First-principles data

[harmonic transition-state theory on RPBE//rev-vdW-DF2] reaction MoH2Cp2* → MoH2(Cp)* + (Cp)* on Mo(110) precovered with 1.1 (Cp) per nm², in-plane cell area 1.75 nm² (remark: it may split as it lands; the barrier may be far too high, as the path may not begin at the reactant's lowest pose; may be too fast, as any rise to the separated fragments isn't counted): decadic logarithm of the forward rate coefficient in s⁻¹ at 200 °C = 9.6, decadic logarithm of the forward rate coefficient in s⁻¹ at 300 °C = 10.2, decadic logarithm of the forward rate coefficient in s⁻¹ at 400 °C = 10.7
[r²SCAN] amorphous oxide with a metal composition of In:Ga:Zn = 10:1:1, O atom (bonded to 4 In; 2.60 Å from the defect) at an O vacancy holding one H (charge -1; as H on metal; the missing O was bonded to 4 In; nearest metals In at 2.2 Å, In at 2.2 Å, In at 2.2 Å, In at 2.3 Å and In at 3.6 Å) (remark: not checked against measurements; a learned potential made the glass; it may ionize in a larger cell; metals trap two of the electrons, and in HSE06 such forms are almost never as stable as charge +1; without the cell's charged background, about 0.2 eV higher per unit of positive charge; with the core hole its sign may differ): initial-state O 1s core-level shift (CLS) from the mean O binding energy in the defect-free film = -0.04 eV, change in the atom's initial-state O 1s binding energy on introducing the defect = 0.11 eV
[r2SCAN+rVV10] MoSi₂(001)/Pca2_1-Hf₀.₅Zr₀.₅O₂(001)/MoSi₂(001) junction in short circuit with Si termination of both electrodes, 8 cation planes thick, ordered alloy, tetragonal MoSi2 strained to fit the film, abrupt single-domain model, polarization counted from cubic fluorite, polarized from bottom to top, with one O moved from the film's outermost layer into the electrode at the top interface, one per 53 Å², neutral cell (remark: not checked against measurements): distance between the vacant site and its nearest Zr neighbour in the relaxed structure = 1.87 Å, distance between the vacant site and its nearest Si neighbour in the relaxed structure = 2.66 Å, distance between the vacant site and its nearest O neighbour in the relaxed structure = 1.99 Å, distance between the vacant site and its nearest Hf neighbour in the relaxed structure = 2.27 Å, distance from the moved O to the nearest Si (after relaxation) = 1.78 Å, distance from the moved O to the nearest Mo (after relaxation) = 2.15 Å
[rev-vdW-DF2] the reaction NH2N* → NHN* + H* on N/Ti-terminated TiN(100) (remark: not checked against measurements): reaction energy for separately adsorbed reactants and products = 0.25 eV
[r²SCAN] AlN [P6₃mc, hexagonal], B4 structure, tensile axis ∥ [2-1-13], uniaxial stress state: shortest Al–N bond length at peak stress among bonds present in the unstrained crystal = 1.87 Å, maximum Al–N bond length at peak stress (bonds as defined in the unstrained crystal) = 2.14 Å
[detailed balance with unit sticking on r2SCAN+rVV10//rev-vdW-DF2] BH₂OC(CH₃)(CHC(CH₃)(O))(ads) on Ru(0001) (remark: the same calculation in rev-vdW-DF2 missed its lab check on binding energies): common logarithm of the desorption rate coefficient k_des in s⁻¹ at 200 °C = -16.3, common logarithm of the desorption rate coefficient k_des in s⁻¹ at 300 °C = -10.0, common logarithm of the desorption rate coefficient k_des in s⁻¹ at 400 °C = -5.6
[rev-vdW-DF2] CoSb2-type RhP₂: mean atomic volume = 15.2 Å3/atom
[r2SCAN+rVV10] amorphous HfO2 with 6.7 OH per nm², reaction MoO2Cl2 → MoO2Cl* + Cl* at a full inhibitor layer of trimethoxy(propyl)silane (bound by Si(nPr)(OMe)3 + H* → SiC5H13O2* + CH4O; 2.5 per nm²), less one molecule per cell,, 1.19 nm² cell (remark: not checked against measurements; one patch of a glass that a learned potential made): ΔEr for forming the adsorbed products from the non-interacting reactants = -1.50 eV